DFT results

With HSE, we obtain for Ba2PaP3 [No. 12] a calculated band gap of 1.16 eV.